Computed values

## Ta (space group Im-3m), Cu diffusion by exchange with a vacancy, substitutional on the Ta site, paired with V_Ta
r2SCAN results
remark: this method missed its lab check on differences between solutes
Q with thermal equilibrium vacancies: 3.93 eV
Ea for diffusion at constant cv: 0.76 eV

## gaseous GaH3(NHMe2)⁻, doublet, in loosely held pieces, anion of: (dimethylamine)trihydridogallium
ωB97X-D3(BJ) results
remark: the ion is at best metastable
energy of zero-point vibrations: 3.017 eV

## a free-standing (101) film of 8 cation layers cut from polar orthorhombic (Pca21) Hf0.5Zr0.5O2, polar axis c, Hf and Zr in alternate planes, with 1 × (O replaced by N on the positive face and H⁺ added on the negative face) per 37 Å² cell
r2SCAN+rVV10 results
remark: not checked against measurements; sensitive to the arrangement of H; the k-mesh can miss a band edge
ionization energy at the positive polar face: 6.13 eV
ionization potential of the negatively polarized surface: 5.75 eV
electron affinity χ of the positively poled surface: 2.11 eV
P− surface electron affinity: 1.73 eV
calculated bandgap energy (counting any surface states): 4.0 eV

## elementary step CH3CH2CH3* + * → CH3CH2CH2* + H* on Rh(211)
harmonic transition-state theory on rev-vdW-DF2 results
remark: this method missed its lab check on barriers
log10 of the forward rate constant in s⁻¹ at 200 °C: 9.0
log10 of the forward rate constant in s⁻¹ at 300 °C: 9.7
log10 of the forward rate constant in s⁻¹ at 400 °C: 10.2
log10 kb (s⁻¹ per site, unit coverages) at 300 °C: 6.6
log10 γ at 300 °C, γ = reaction probability per gas-surface collision: -1.6